First-principles data

At the transition-state theory on rev-vdW-DF2//r2SCAN+rVV10 level, the etch step (*Si)2(*SiH)SiH + H2(g) → (*Si)2SiH2 + *SiH2 (H2 breaking the Si-Si dimer bond) on Si(100)-(2×1):H with one H on each dimer atom (1.18 nm² supercell) (remark: r2SCAN+rVV10 missed its lab check on barriers) shows a log10 of the rate of crossing the barrier in s⁻¹ (from the gas at 1 Torr, per free site, 25 °C) of -36.4, a log10 of the rate of crossing the barrier in s⁻¹ (from the gas at 1 Torr, per free site, 250 °C) of -18.7 and a log10 of the rate of crossing the barrier in s⁻¹ (from the gas at 1 Torr, per free site, 600 °C) of -9.3.
At the transition-state theory on RPBE//r2SCAN+rVV10 level, the etch step (*O)Si(OH)3 + H2O(g) → *OH + Si(OH)4(g) (H2O breaking the last Si-O back bond; once the site has reacted with 1 H2O) on amorphous SiO2 with an OH coverage of 4.1 nm⁻² (reactant-state bonds at one Si centre: r(Si–O) = 1.61/1.62/1.63/1.64 Å, cell area = 1.45 nm²) (remark: r2SCAN+rVV10 missed its lab check on barriers; a higher saddle may lie on the way; one patch of a glass that a learned potential made; one site of one small amorphous model; the surface is metastable, as it has a lower form) shows a log10 of the rate of crossing the barrier in s⁻¹ (from the gas at 1 Torr, per free site, 25 °C) of -20.5, a log10 of the rate of crossing the barrier in s⁻¹ (from the gas at 1 Torr, per free site, 250 °C) of -10.9, a log10 of the rate of crossing the barrier in s⁻¹ (from the gas at 1 Torr, per free site, 600 °C) of -5.7, a log10 of the rate constant of crossing the barrier in s⁻¹ (from the adsorbed state, 25 °C) of -14.4, a log10 of the rate constant of crossing the barrier in s⁻¹ (from the adsorbed state, 250 °C) of -2.8 and a log10 of the rate constant of crossing the barrier in s⁻¹ (from the adsorbed state, 600 °C) of 3.3.